DFT results

Calculations on the elementary step cyclo[CH<sub>2</sub>CH<sub>2</sub>CH<sub>2</sub>CH<sub>2</sub>CH<sub>2</sub>CH<sub>2</sub>]* → cyclo[CH<sub>2</sub>CH<sub>2</sub>CH<sub>2</sub>CH<sub>2</sub>CH<sub>2</sub>CH]* + H* on the Ni(111) surface with RPBE//rev-vdW-DF2 yield a transition-state energy relative to the gas-phase reactant of 1.42 eV.
With HSE06 on r2SCAN+rVV10 geometries, we obtain for polar o-ZrO<sub>2</sub> with 6.25% of the cations replaced by Yb and 1.56% of the O sites left vacant as compensation (zero external stress, single Zr<sub>30</sub>Yb<sub>2</sub>O<sub>63</sub> SQS cell, concerted ferroelectric switching via tetragonal geometry) (remark: not checked against measurements) a ferroelectric switching barrier of 30.1 meV per formula unit.
With PBE0-D3(BJ)//ωB97X-D3(BJ), we obtain for the entrance-channel complex of the gas-phase Al(CH<sub>3</sub>)<sub>3</sub> + Si(OH)(OSiH<sub>3</sub>)<sub>3</sub> → Al(OSi(OSiH<sub>3</sub>)<sub>3</sub>)(CH<sub>3</sub>)<sub>2</sub> + CH<sub>4</sub> reaction (singlet; second reactant: a molecular model of a lone silanol; surface modeled: silica) (remark: not checked against measurements) a relative enthalpy ΔH at 298 K (isolated reactants taken as zero) of -74.4 kJ mol⁻¹.
With LAK on r2SCAN geometries, we obtain for an O atom (neighbours Ga at 1.82 Å (which has 3 O), Ga at 1.85 Å (4 O), In at 2.28 Å (5 O); 3.26 Å from the defect) at an O vacancy (charge +1; the missing O was bonded to 1 Ga and 3 Zn; nearest metals Ga at 1.8 Å, Zn at 1.9 Å, Zn at 2.3 Å, Zn at 2.7 Å and Zn at 3.0 Å) in amorphous In-Ga-Zn-O (In:Ga:Zn = 1:3:6) (remark: not checked against measurements; a learned potential made the glass; this form is never the stable one in HSE06) a contact hyperfine parameter for O-17 of -25.5 MHz, a principal ¹⁷O HFCC (smallest in magnitude) of -17.2 MHz, a ¹⁷O hyperfine tensor eigenvalue of second-largest magnitude of -17.3 MHz and a principal ¹⁷O HFCC (largest in magnitude) of -42.0 MHz.
With r2SCAN+rVV10, we obtain for MoF<sub>6</sub> on p(2×2)-O/Ir(111), 0.25 ML O in fcc hollows (non-dissociative adsorption, θ = 0.98 nm⁻²) (remark: partly dissociated, with a bond stretched by over 18%; a bond of the surface opens) a Bader charge on the adsorbate (net, positive for electron loss) of -0.42 e and a change in surface work function due to the adsorbate of 1.32 eV.
Calculations on interstitial O atom at the asymmetric Σ75 interface joining (3 -4 0) and (2 -11 10) faces of fcc Rh grains, 52.2° misorientation (site ranked 84 of 164 by stability with a machine-learned interatomic potential (1 = most stable), 0.92 solute atoms/nm²) with LAK + Landauer transport (remark: the same calculation in r2SCAN missed its lab check on pure metals' clean boundaries) yield an increase in resistance-area product over the clean boundary of 0.039 fΩ m², a RA product of 0.442 fΩ m², an electron reflection coefficient R (mean), (3 -4 0) side incidence of 51.1 %, an electron reflection coefficient R (mean), (2 -11 10) side incidence of 50.6 % and a Landauer conductance per unit area of 1.151 ×10¹⁵ S/m².
With HSE06 on r2SCAN geometries, we obtain for an O atom (bonded to 3 In; to 4 In without the defect; 2.87 Å from the defect) at interstitial H (charge -1; as a hydroxyl; nearest metals In at 2.6 Å, In at 2.7 Å, In at 2.8 Å, In at 2.9 Å and In at 3.1 Å) in amorphous In-Ga oxide (In:Ga = 3:1) (remark: such values missed their lab check; a learned potential made the glass; it may ionize in a larger cell; metals trap two of the electrons, and in HSE06 such forms are almost never as stable as charge +1) a C_Q (e²qQ/h) of ¹⁷O of 5.05 MHz.
Calculations on an O vacancy near the interface of HfO<sub>2</sub>/SiO<sub>2</sub> on the (001) surface of Si (2.6 Å into the amorphous SiO2 from interface 1, the upper (001) face of Si against SiO2, total charge 0, reaction: among the atoms of Si-Si + HF, a step that breaks F-H and forms Hf-O, O-Hf, Si-H and Si-F) with RPBE (remark: one path at one site in one model; a more direct path may be much lower; not checked against measurements) yield a relative energy of the transition state (zero: separated neutral site and HF gas molecule) of 1.59 eV.